First-principles data

Al$_{2}$SrO$_{4}$ (P2$_{1}$, No. 4) (-1.5% equibiaxial strain in (010)) was studied in r2SCAN meta-GGA, where its first-shell O bond distance (max.) equals 1.768 Å and its perpendicular strain ε$_{⊥}$ along the (010) normal equals 1.218 %.

Within HSE06 hybrid DFT, NiSeO$_{3}$ (Pnma, No. 62) (-1.5% equibiaxial strain in (001)) (remark: not the ground state) is found to have a first-shell O bond distance (max.) of 1.719 Å and a perpendicular strain ε$_{⊥}$ along the (001) normal of 1.137 %.